Calculated properties

The reaction O-SiH3* + H2O2 → O-SiH2(OH)* + H2O (oxidant's insertion; following O-H* + SiH3(NiPr2) → O-SiH3* + HNiPr2; the grafted Si is bonded to one O of the surface) on hydroxylated α-cristobalite SiO2(101) with 4.9 single silanols per nm² (slab model with a 1.63 nm² lateral cell) was studied in RPBE//r2SCAN+rVV10 (remark: not checked against measurements), where its Ea (relative to an intermediate) equals 1.73 eV, its apparent barrier referenced to separated reactants equals 0.47 eV and its reverse barrier relative to an intermediate state equals 5.28 eV.
Within HSE06-D3(BJ)//r2SCAN+rVV10, the reaction H(g) + Br* → HBr(g) (abstraction by a radical) at a surface Si atom on Br/Si(001)-(2×1) (slab model with a 2.36 nm² lateral cell) (remark: r2SCAN+rVV10 missed its lab check on barriers) is found to have an energy barrier measured from the adsorbed state of 0.19 eV, an apparent barrier referenced to separated reactants of 0.15 eV, an Ea,rev (from adsorbed products) of 0.74 eV and an energetic span δE, max(Ej − Ei) with state j after state i, desorption included of 0.34 eV.
The etch step *WO2Cl + *Cl → WO2Cl2(g) (the W is an adatom, and takes Cl from the terrace) on W(110) with its terrace covered by 3.5 Cl per nm² (periodic surface cell, 1.13 nm² in area) was studied in RPBE//r2SCAN+rVV10 (remark: not checked against measurements), where its barrier height equals 0.38 eV, its reverse activation barrier relative to the adsorbed products equals 0.05 eV and its highest overall barrier between any state and a later state, with the desorption step counted equals 3.04 eV.
Within HSE06-D3(BJ)//r2SCAN+rVV10, the reaction N-H* + N-SiCl3* → (N)2SiCl2* + HCl (later ligand exchange; following N-H* + SiCl4 → N-SiCl3* + HCl; the grafted Si is bonded to one NH of the surface) on β-Si3N4(0001) bearing 6.0 NH2 groups and 6.0 NH groups per nm² (slab model with a 1.50 nm² lateral cell) (remark: r2SCAN+rVV10 missed its lab check on barriers) is found to have a forward activation energy of 1.92 eV and an Ea,rev (from adsorbed products) of 1.67 eV.
The reaction [I]* + Hf(NMe2)4 → NMe2* + [I]Hf(NMe2)3 (Hf(NMe2)4 = tetrakis(dimethylamido)hafnium) at a full inhibitor layer of iodoethane (bound by EtI → C2H5* + I*; 1.7 per nm²) on amorphous HfO2 with 6.7×10¹⁴ OH/cm² (1.19 nm² of surface per supercell) was studied in rev-vdW-DF2//r2SCAN+rVV10 (remark: not checked against measurements; crowded by its periodic images; from a constrained structure, not a true saddle; one patch of a glass that a learned potential made; the constraint may raise the top), where its reaction barrier from the adsorbed state equals 0.40 eV.
The reaction Cl* + H* → HCl(g) (recombinative desorption) at neighbouring atoms of two dimers in one row (Ge-Cl and Ge-H) on otherwise H-covered Ge(001)-2×1, strained by −3.0% in its plane (2.41 nm² cell) was studied in HSE06-D3(BJ)//r2SCAN+rVV10 (remark: r2SCAN+rVV10 missed its lab check on barriers; a lower path may exist; the saddle may be that of another motion), where its forward activation energy equals 2.01 eV, its Ea,rev (from adsorbed products) equals 0.01 eV and its energetic span δE, max(Ej − Ei) with state j after state i, desorption included equals 2.35 eV.
Within HSE06-D3(BJ)//r2SCAN+rVV10, the reaction SiH2* → SiH* + H* (decomposition of an adsorbed fragment; the group's H moves to a surface Si atom that is bonded to its site) bridging neighbouring atoms of two dimers in one row (Si and Si) on otherwise clean Si(001)-(2×1) with one Ge substituent in the nearest equivalent top site unbonded to the site (slab model with a 2.36 nm² lateral cell) (remark: r2SCAN+rVV10 missed its lab check on barriers; the reference surface relaxed to a lower form) is found to have a forward activation energy of 1.13 eV and a reverse barrier of 0.90 eV.